Q: What does DFT (r2SCAN) give for O interstitial near the SiO2/Si3N4 interface (1.9 Å deep in the amorphous SiO2 measured from interface #1, number of Si bonds 2 for charge +2 e and 2 for charge -2 e) (remark: one site in one model; one charge is only metastable; includes a wider rearrangement of the stack; the defect moves or rebonds away from this site; not converged with the cell's size; the same calculation in HSE06 missed its lab check)?
A: The transition level above valence band of amorphous Si3N4 (+2/+1) is -0.36 eV.